First-principles data

orthorhombic Ba2 F2 O1 in No. 72 was studied in DFT (r2SCAN), where its electron DOS effective mass equals 0.52 m0, its effective density of states in the conduction band at 300 K equals 9.4e+18 cm^-3, its splitting between the lowest and second-lowest conduction bands equals 1.26 eV, its hole effective mass equals 14 m0, its mdh* equals 16 m0 and its NV (300 K) equals 1.6e+21 cm^-3.

K3CeNp2O9 in Cm was studied in DFT (r2SCAN), where its electron DOS effective mass equals 33 m0, its effective density of states in the conduction band at 300 K equals 4.7e+21 cm^-3, its energy separation to the next conduction band of the same spin equals 0.04 eV, its E_CBM(opposite spin) − E_CBM equals 0.02 eV, its hole effective mass equals 24 m0 and its mdh* equals 10 m0.